Computed values

According to r²SCAN, Y2ThGe4Si8O4 (R-3m) has a shear modulus of 68 GPa and a Young's modulus of 168 GPa.
According to r2SCAN+U, KAgV2Te2O12 (P-3) has a shear modulus of 26 GPa and a Young's modulus of 70 GPa.